Crystal, Symmetry, System, Functional, Remark, Result
tetragonal Zn2CdMg, I4/mmm, -, HSE, -, N(E) within ~0.2 eV of EF 0.268 states/eV per atom
rhombohedral AlB, R-3m, -, WC, -, N(E) within ~0.2 eV of EF 0.194 states/eV per atom; mean Fermi speed 12.98 10⁵ m/s
tetragonal GaV2, I4/mmm, with the lattice vectors of V2Al, AM05, -, N(E) within ~0.2 eV of EF 0.856 states/eV per atom; mean Fermi speed 2.864 10⁵ m/s
Hf2BTe, R-3m, -, LDA, -, N(E) within ~0.2 eV of EF 0.417 states/eV per atom; mean Fermi speed 5.230 10⁵ m/s
hexagonal AuSrAs, P-6m2, with the lattice vectors of SrAuP, BEEF-vdW, -, N(E) within ~0.2 eV of EF 0.178 states/eV per atom
Zr3S4Te2, P-3m1, -, rVV10, -, N(E) within ~0.2 eV of EF 0.277 states/eV per atom
Hf3TiCN3, I4mm, -, TPSS, -, N(E) within ~0.2 eV of EF 0.296 states/eV per atom
hexagonal Zn5Mg, P-62m, -, HSE, doubtful, N(E) within ~0.2 eV of EF 0.255 states/eV per atom
monoclinic GaB3As3Sb, Cm, -, rSCAN, -, N(E) within ~0.2 eV of EF 0.081 states/eV per atom
cubic AuMoNbTa, F-43m, -, GGA-PBEsol, -, N(E) within ~0.2 eV of EF 0.826 states/eV per atom; mean Fermi speed 3.785 10⁵ m/s; c11 213.3 GPa; c12 228.1 GPa; c44 85.54 GPa; intraband plasma frequency ωp (isotropic average) 4.501 eV
orthorhombic IrCoHf2Zr2Si4, C222, -, HSE, -, N(E) within ~0.2 eV of EF 0.384 states/eV per atom; spin polarization P close to the Fermi level 14.89 %; highest spin moment of any atom 1.810 μB
PbGe, Pmma, on the lattice of SnGe, r2SCAN+SOC, -, N(E) within ~0.2 eV of EF 0.125 states/eV per atom
hexagonal Al3IrHf3Si2, P-62m, -, GGA-PBEsol, -, N(E) within ~0.2 eV of EF 0.613 states/eV per atom; VRH shear modulus G 66.98 GPa; isotropic Young's modulus in the Voigt–Reuss–Hill (VRH) scheme 175.6 GPa; c11 214.6 GPa; c12 119.3 GPa; c13 118.1 GPa
orthorhombic SnGe2, Pnnm, -, GGA-PBEsol, -, N(E) within ~0.2 eV of EF 0.494 states/eV per atom
rhombohedral Ta2Nb5, R-3m, -, TM, -, N(E) within ~0.2 eV of EF 1.448 states/eV per atom
tetragonal NbTiHfGe, P4mm, -, HSE, -, N(E) within ~0.2 eV of EF 0.560 states/eV per atom; mean Fermi speed 4.059 10⁵ m/s; VRH shear modulus G 49.65 GPa; isotropic Young's modulus in the Voigt–Reuss–Hill (VRH) scheme 133.2 GPa; c11 181.7 GPa; c12 142.1 GPa
hexagonal SnGe, P6_3mc, +0.5% [0001] uniaxial strain, r²SCAN, -, N(E) within ~0.2 eV of EF 0.017 states/eV per atom; strain-induced change in total energy 0.194 meV atom⁻¹; longitudinal stress in uniaxial tension (+) or compression (−) 0.590 GPa
cubic BiTi3, Pm-3n, -, GGA-PBEsol, -, N(E) within ~0.2 eV of EF 1.773 states/eV per atom; c11 201.9 GPa; c12 76.25 GPa; c44 -8.73 GPa
rhombohedral Zn3Ni3Si, R-3m, -, GGA-PBEsol, doubtful, N(E) within ~0.2 eV of EF 0.495 states/eV per atom
Ti2WAl, P4/mmm, -, LDA (VWN), -, N(E) within ~0.2 eV of EF 0.624 states/eV per atom; mean Fermi speed 3.797 10⁵ m/s
rhombohedral Nb3Hf2TiC3, R3, -, r²SCAN, -, N(E) within ~0.2 eV of EF 0.959 states/eV per atom
cubic Ir3V, Pm-3m, at 6 gigapascals, BEEF-vdW, -, N(E) within ~0.2 eV of EF 0.564 states/eV per atom; mean Fermi speed 4.666 10⁵ m/s
tetragonal PtPd3, I4/mmm, with the lattice vectors of Rh3Pt, r²SCAN, -, N(E) within ~0.2 eV of EF 1.820 states/eV per atom; mean Fermi speed 2.895 10⁵ m/s; intraband plasma frequency ωp (isotropic average) 7.212 eV; ab-plane unscreened plasma frequency 7.394 eV; Drude plasma frequency for light polarized along c 6.832 eV; orientation-averaged ρλ product 4.403 10⁻¹⁶ Ω m²
CaTi2Ir2, I4/mmm, -, optB88-vdW, -, N(E) within ~0.2 eV of EF 0.826 states/eV per atom